Formula, Space group, Case, expt., Functional, Remark, Result
hexagonal VSe₂, P-6m2, "sheet, 4 layers thick", -, r²SCAN+D3(BJ), -, cleavage energy Ecl 0.45 J/m²
rhombohedral Ba₃Ca₃AsP₅, R3, -, -, HSE12, -, electron effective mass m* 0.28 m_e
orthorhombic BiF₃ (100), Pnma, 6.5 Å slab, -, HSE06, -, average distance from each atom to its closest neighbor 2.100 Å; film thickness measured between the outermost atomic centers 5.827 Å; minimum distance between any two atoms 2.036 Å
tetragonal ZrTiZnGa (100), I-4m2, 4.1 Å slab, -, HSE06, -, calculated Eg 0.00 eV
monoclinic PtNi₇Ge₈, Cm, "Co dopant on a Ni site (site 4 of 5), 1 in every 14 substituted", -, HISS, -, density of electronic states g(E) within roughly 0.4 eV on either side of the Fermi level 0.200 states/eV per atom
orthorhombic SrSiO₃, Pna2₁, -, -, LDA, -, directionally averaged hole effective mass (harmonic mean) 5.046 m_e
ZnMoO4, P2/c, "Ru substituting for Zn, 1 in 4", "undoped ZnMoO4 (wolframite, P2/c): band gap 3.22 eV", HSE06, -, calculated max. energy gap near EF 1.943 eV; calculated energy of the lowest unoccupied state relative to the highest occupied state 1.430 eV
tetragonal Ga₂SbS₄, I4/m, -, -, MACE-MPA-0 (machine-learned potential), -, formation energy per atom -0.45 eV atom⁻¹
monoclinic BaScCuSe₃, P2₁/m, "Bi dopant on a Se site (next to 1 Cu and 2 Sc), 1 in every 12 substituted", -, r²SCAN, -, substitution energy E_sub 3.52 eV
orthorhombic LaLuO₃, Pnma, "Ti dopant on a Lu site, 1 in every 8 substituted", -, HSE06, -, substitution energy E_sub 1.40 eV
tetragonal Sr₂CoTcO₆ (100), I4/m, 10.9 Å slab, -, HISS, not the ground state; doubtful: this k-mesh is coarse for a metal, ionization potential (IP) 6.50 eV
tetragonal LaRu₂GeP, I4mm, "neutral missing Ru atom, simulation box of 25 atoms", -, r²SCAN-L, -, density of electronic states g(E) within roughly 0.4 eV on either side of the Fermi level 0.488 states/eV per atom
orthorhombic AgInSbS₄, Imma, -, -, HSE06, -, density of electronic states g(E) within roughly 0.4 eV on either side of the Fermi level 0.281 states/eV per atom
tetragonal Y₂Ir₃PtSi₄, P-4m2, "neutral missing Ir atom (4-fold site), vs. pure elements, 30 atoms/cell", -, PBEsol, -, energy of formation 2.14 eV
glaserite-type Rb₁.₅Na₀.₅RuO₄, -, -, -, PBEsol, -, maximum site-projected spin moment 0.846 μB
Y2FeIrGa4, Amm2, -, -, r²SCAN+rVV10, not the ground state; doubtful: it includes the strain energy of another functional's geometry, formation energy per atom -0.63 eV atom⁻¹
Sc4N2Se3, C2/m, "(010) surface, 7.3 Å film", -, HSE06, -, average distance from each atom to its closest neighbor 2.201 Å; film thickness measured between the outermost atomic centers 6.142 Å; minimum distance between any two atoms 1.934 Å
tetragonal Zr₄CoNi, I422, -, -, HSE06, doubtful: it includes the strain energy of another functional's geometry, formation energy per atom -0.14 eV atom⁻¹
Sc2TiO5, Cmcm, "(001) surface, 10.0 Å film", -, r²SCAN, -, conduction band minimum below the vacuum level 3.79 eV
HfPt7, I4/mmm, "(100) surface, 3.9 Å film", -, r²SCAN, -, WF 5.32 eV
orthorhombic Sc₁₀TaGe₅, Amm2, distant dopant pair, -, PBEsol, -, density of electronic states g(E) within roughly 0.4 eV on either side of the Fermi level 0.801 states/eV per atom; defect pairing energy (negative when pairing is favourable) 0.129 eV
B2 PdCu, Pm-3m, -, -, mBEEF, -, density of electronic states g(E) within roughly 0.4 eV on either side of the Fermi level 1.097 states/eV per atom
triclinic ordered CuTe₀.₃₇₅Se₀.₁₂₅S₀.₅, P1, -, -, PBEsol, -, mean atomic volume 19.1 Å³/atom
monoclinic Au₃Cu₇, C2/m, -, -, PET-OMat-S (machine-learned potential), without LO-TO splitting, highest Γ-point phonon frequency 206 cm^-1